Computed values

β-Si3N4(0001) with 6.0 Si-H and 6.0 NH per nm², reaction Si-H* + RuCp2 → Si-Ru(C5H5)* + CpH (RuCp2 = bis(cyclopentadienyl)ruthenium), 1.50 nm² cell
functional: rev-vdW-DF2//r²SCAN+rVV10
remark: r2SCAN+rVV10 missed its lab check on barriers; a lower path may exist
reaction barrier from the adsorbed state: 2.49 eV
ΔE‡ relative to the separated reactants: 1.94 eV

bare W(110) slab, reaction Hf(NMe2)4 → Hf(NMe2)3* + NMe2* (Hf(NMe2)4 = tetrakis(dimethylamido)hafnium) at a full inhibitor layer of (tert-butyl)(dimethylamino)dimethylsilane (bound by SiMe2(tBu)(NMe2) → SiC8H20N* + ½ H2; 2.0 per nm²), 1.48 nm² cell
functional: optB88-vdW//r²SCAN+rVV10
remark: not checked against measurements; a higher saddle may lie on the way; the inhibitors move aside, over an unknown barrier
ΔE‡ relative to the separated reactants: 2.47 eV
reaction barrier from the adsorbed state: 3.43 eV
ΔE_TS = E_TS(with inhibitor) − E_TS(without inhibitor), best site on each surface: 5.44 eV

bare cubic-phase TaN(100) with a distortion, reaction [C2H3O2]* + HfCl4 → Cl* + [C2H3O2]HfCl3* at a full inhibitor layer of acetic acid (bound by AcOH → C2H3O2* + ½ H2; 5.2 per nm²), 1.54 nm² cell, gas at 10 Pa
functional: transition-state theory on optB88-vdW//r²SCAN+rVV10
remark: not checked against measurements; in the adsorbed product the ligand only bridges to the surface; the ideal slab's distortion is peculiar to this cell; with estimated vibrations
log10 of the backward rate constant (s⁻¹) at 250 °C: -0.3

hydrogen-passivated Si0.5Ge0.5(100)-(2×1) surface with a single H on every dimer atom, reaction Si-H* + MoCl5 → Si-Cl* + MoHCl4, 1.22 nm² cell, gas at 10 Pa
functional: transition-state theory on r²SCAN+rVV10
remark: this method missed its lab check on sticking probabilities; one random arrangement of the alloy; the saddle may be that of another motion; with estimated vibrations
log10 of the site-normalized net reaction rate in s⁻¹ at 150 °C, with competing channels neglected: 1.5
log10 of the site-normalized net reaction rate in s⁻¹ at 250 °C, with competing channels neglected: 1.1
log10 of the site-normalized net reaction rate in s⁻¹ at 350 °C, with competing channels neglected: 0.9
log10 of the site-normalized net reaction rate in s⁻¹ at 450 °C, with competing channels neglected: 0.8

bare Ir(111), reaction Hf(NMe2)4 → Hf(NMe2)3* + NMe2* (Hf(NMe2)4 = tetrakis(dimethylamido)hafnium), 1.02 nm² cell
functional: rev-vdW-DF2//r²SCAN+rVV10
remark: not checked against measurements
energy change of reaction from isolated reactants to adsorbed products: -3.09 eV

pristine TiN(100), reaction Y(MeCp)3 → C18H20Y* + H* (by C-H scission, with the H going to the surface's N; Y(MeCp)3 = tris(methylcyclopentadienyl)yttrium), 1.16 nm² cell
functional: r²SCAN+rVV10
remark: this method missed its lab check on barriers
reaction barrier from the adsorbed state: 1.10 eV
ΔE‡ relative to the separated reactants: -0.03 eV

methylated a-SiO2 (SiOCH model) with 2.8 Si-CH3 and 1.4 OH per nm², reaction O-H* + Si(NCO)4 → O-Si(NCO)3* + HNCO, 1.45 nm² cell
functional: r²SCAN+rVV10
remark: one patch of a glass that a learned potential made; the slab may have a lower form
Si–O bond length of the newly formed bond in the product: 1.61 Å

amorphous Al2O3 surface with 7.2 F atoms per nm², reaction [C6H6N]H* + Ru(EtCp)2 → [C6H6N]Ru(EtCp)* + EtCpH (Ru(EtCp)2 = bis(ethylcyclopentadienyl)ruthenium) at a full inhibitor layer of aniline (bound by aniline → aniline*; 0.9 per nm²), 1.11 nm² cell, gas at 10 Pa
functional: transition-state theory on r²SCAN+rVV10
remark: not checked against measurements; one patch of a glass that a learned potential made; the separated products may be too high; the slab has a lower form; with estimated vibrations
Arrhenius desorption energy E_des of the gaseous product, T = 250 °C: 1.03 eV
lg(A/s⁻¹), desorption of the gaseous product, T = 250 °C: 18.1
decadic logarithm of the rate constant for release of the gaseous product from the surface in s⁻¹ at 250 °C: 8.1

amorphous HfO2 surface bearing 6.7 OH groups per nm², reaction O-H* + HfCpCl3 → O-Hf(C5H5)Cl2* + HCl (HfCpCl3 = trichloro(cyclopentadienyl)hafnium) at a full inhibitor layer of butanethiol (bound by BuSH + OH* → C4H9S* + H2O; 3.3 per nm²), less one molecule per cell,, 1.19 nm² cell, gas at 10 Pa
functional: transition-state theory on r²SCAN+rVV10
remark: not checked against measurements; one patch of a glass that a learned potential made; with estimated vibrations
log10 of the site-normalized net reaction rate in s⁻¹ at 150 °C, with competing channels neglected: 2.4
log10 of the site-normalized net reaction rate in s⁻¹ at 250 °C, with competing channels neglected: 3.9
log10 of the site-normalized net reaction rate in s⁻¹ at 350 °C, with competing channels neglected: 3.6

bare Ru(0001) slab, bis(cyclopentadienyl)cobalt adsorbed on a full inhibitor layer of aniline (bound by aniline → C6H6N* + ½ H2; 1.9 per nm²), 1.57 nm² cell, gas at 10 Pa
functional: transition-state theory on rev-vdW-DF2//r²SCAN+rVV10
remark: not checked against measurements; with estimated vibrations
log10(θ) at adsorption-desorption equilibrium for the intact molecule, 250 °C, reactions ignored: -4.1

bare Cu(111) slab, reaction Ru(EtCp)2 → Ru(EtCp)* + EtCp* (Ru(EtCp)2 = bis(ethylcyclopentadienyl)ruthenium) at a full inhibitor layer of butylsilane (bound by SiH3(nBu) → SiC4H11* + ½ H2; 6.1 per nm²), less one molecule per cell,, 1.48 nm² cell, gas at 10 Pa
functional: transition-state theory on r²SCAN+rVV10
remark: not checked against measurements; a surface atom is drawn up, over an unknown barrier; from a constrained structure, not a true saddle; its electronic state is in doubt; with estimated vibrations
log10 of the first-order pre-exponential factor for reaction of the adsorbed species in s⁻¹ at 250 °C: 13.9
log10(k/s⁻¹) from the adsorbed state at 250 °C: -37.9

bare Co(0001) slab, dicarbonyl(cyclopentadienyl)cobalt adsorbed on a full inhibitor layer of aniline (bound by aniline → C6H6N* + ½ H2; 2.0 per nm²), less one molecule per cell,, 1.47 nm² cell
functional: rev-vdW-DF2//r²SCAN+rVV10
remark: not checked against measurements
non-dissociative adsorption energy (negative if bound): -2.72 eV

Si(100)-(2×1), with one H on each dimer atom, carrying the product of Si-H* + Ru(C6H6)(chd) → Si-Ru(C6H6)(chd·H)*, reaction Ru(C6H6)(chd·H)* + H2 → Ru(chd·H)(H2)* + C6H6 (with the co-reactant's H-H bond parted), 1.18 nm² cell
functional: rev-vdW-DF2//r²SCAN+rVV10
remark: not checked against measurements
overall reaction energy, separated reactants to separated products: -0.20 eV

wurtzite CoO(0001) with 5.7 bridging OH per nm² (a model of cobalt's native oxide), reaction O-[C3H9Si]* + HfCl4 → O-HfCl3* + [C3H9Si]Cl at a full inhibitor layer of (dimethylamino)trimethylsilane (bound by SiMe3(NMe2) + H* → SiC3H9* + C2H7N; 2.8 per nm²), less one molecule per cell,, 1.40 nm² cell
functional: HSE06-D3(BJ)//r²SCAN+rVV10
remark: not checked against measurements
energy change of reaction from isolated reactants to adsorbed products: -2.11 eV
overall reaction energy, separated reactants to separated products: -1.53 eV

hydroxylated m-ZrO2(-111) with 4.5 bridging OH/nm², reaction O-H* + HfCl4 → O-HfCl3* + HCl at a full inhibitor layer of (dimethylamino)trimethylsilane (bound by SiMe3(NMe2) + H* → SiC3H9* + C2H7N; 3.0 per nm²), 1.33 nm² cell
functional: r²SCAN+rVV10
remark: not checked against measurements; from a constrained structure, not a true saddle; the top may be a constrained point on the way into the layer
ΔE‡ relative to the separated reactants: 1.10 eV
ΔE_TS = E_TS(with inhibitor) − E_TS(without inhibitor), best site on each surface: 3.46 eV

bare Si-Co-Si-terminated CoSi2(111) surface, reaction MoCl5 → MoCl4* + Cl* at a full inhibitor layer of butanethiol (bound by BuSH → C4H9S* + H*; 3.6 per nm²), 1.10 nm² cell
functional: rev-vdW-DF2//r²SCAN+rVV10
remark: not checked against measurements; from a constrained structure, not a true saddle; the adsorbed precursor is ionized, so this holds only at about one per cell
reaction barrier from the adsorbed state: 0.35 eV

AlN(0001), with NH2 on three in four of the top Al atoms and NH3 on the rest, carrying the product of Ru(PhEt)(Et-chd) → Ru(PhEt)* + Et-chd, reaction Ru(PhEt)* + H2 → Ru(H2)* + PhEt (with the co-reactant's H-H bond parted), 1.00 nm² cell, gas at 10 Pa
functional: transition-state theory on rev-vdW-DF2//r²SCAN+rVV10
remark: not checked against measurements; a higher saddle may lie on the way; a lower path may exist; includes a rearrangement of the surface; the polar slab has an unscreened field; the precursor's own reaction is doubtful
log10 of the site-normalized net reaction rate in s⁻¹ at 150 °C, with competing channels neglected: -6.3
log10 of the site-normalized net reaction rate in s⁻¹ at 250 °C, with competing channels neglected: -4.3
log10 of the site-normalized net reaction rate in s⁻¹ at 350 °C, with competing channels neglected: -2.9
log10 of the site-normalized net reaction rate in s⁻¹ at 450 °C, with competing channels neglected: -1.9

pristine NiAl(110), reaction BuSH → SBu* + H* (by S-H scission; BuSH = butanethiol), 0.92 nm² cell
functional: r²SCAN+rVV10
remark: an unconfirmed saddle
d_TS(S–H) of the bond cleaved in the reaction: 1.51 Å
lower bound for the imaginary normal-mode frequency of the first-order saddle point: 43 cm⁻¹

bare C54 TiSi2(001) surface, reaction Ru(PhEt)(Et-chd) → C16H21Ru* + H* (by C-H scission, with further changes of bonds; Ru(PhEt)(Et-chd) = (1-ethyl-1,4-cyclohexadiene)(ethylbenzene)ruthenium), 1.57 nm² cell
functional: optB88-vdW//r²SCAN+rVV10
remark: r2SCAN+rVV10 missed its lab check on barriers; a lower path may exist; crowded by its periodic images; other bonds change too; the slab has a lower form
ΔE‡ relative to the separated reactants: -2.60 eV

bare Mo(110) slab, reaction [C6H13S]* + MoCl5 → Cl* + [C6H13S]MoCl4* at a full inhibitor layer of hexanethiol (bound by HexSH → C6H13S* + ½ H2; 5.9 per nm²), less one molecule per cell,, 1.54 nm² cell, gas at 10 Pa
functional: transition-state theory on r²SCAN+rVV10
remark: not checked against measurements; from a constrained structure, not a true saddle; the adsorbed precursor is ionized, so this holds only at about one per cell; the reference layer relaxed to a lower form; the top may be a constrained point on the way into the layer; with estimated vibrations
log10 of the first-order pre-exponential factor for reaction of the adsorbed species in s⁻¹ at 400 °C: 12.2
log10(k/s⁻¹) from the adsorbed state at 400 °C: 5.0

bare Pt(111) slab, reaction C5H4N* + H2O → pyridine + OH* at a full inhibitor layer of pyridine (bound by pyridine → C5H4N* + ½ H2; 4.2 per nm²), 1.67 nm² cell
functional: rev-vdW-DF2//r²SCAN+rVV10
remark: r2SCAN+rVV10 missed its lab check on layers' densities and losses
reaction barrier from the adsorbed state: 1.66 eV
ΔE‡ relative to the separated reactants: 1.41 eV
energy change of reaction from isolated reactants to adsorbed products: 0.96 eV
overall reaction energy, separated reactants to separated products: 1.46 eV
by-product desorption energy: 0.50 eV

disordered RuO2 layer on Ru(0001), with 3.8 OH per nm² (a model of ruthenium's native oxide), reaction Mo(NtBu)2(NMe2)2 → C12H29MoN4* + H* (by C-H scission; Mo(NtBu)2(NMe2)2 = bis(tert-butylimido)bis(dimethylamido)molybdenum), 1.57 nm² cell, gas at 10 Pa
functional: transition-state theory on r²SCAN+rVV10
remark: this method missed its lab check on sticking probabilities; includes a change of the surface's moments; one patch of a glass that a learned potential made; with estimated vibrations
log10 of the first-order pre-exponential factor for reaction of the adsorbed species in s⁻¹ at 250 °C: 12.8
log10(k/s⁻¹) from the adsorbed state at 250 °C: 2.8

Ge(100)-2×1:H, with a single H on every dimer atom, reaction Ge-H* + MoO2Cl2 → Ge-Cl* + MoHO2Cl, 1.28 nm² cell
functional: optB88-vdW//r²SCAN+rVV10
remark: r2SCAN+rVV10 missed its lab check on barriers
reaction barrier from the adsorbed state: 0.78 eV
ΔE‡ relative to the separated reactants: 0.24 eV